Simulation summary

At the rVV10 level, CuAlSe2 (P42/m) shows a relative energy E$_{rel}$ (reference: I$\bar{4}$2d structure) of 124.5 meV/atom.

According to r2SCAN+D3(BJ), CdI2-type SiS$_2$ has a relative energy E$_{rel}$ (reference: I$\bar{4}$2d structure) of 95.56 meV/atom.